Calculated properties

| crystal | space group | case | functional | computed maximum gap around the Fermi energy [eV] | computed HOMO-LUMO gap [eV] |
|---|---|---|---|---|---|
| W3MoSe4Te4 | P-6m2, #187 | - | LDA | 0.482 | 0.482 |
| antiperovskite Ca3SnO | Pm-3m, #221 | Na_{Ca} defect, doped with 8.33% sodium | HSE06 | 0.371 | 0.000 |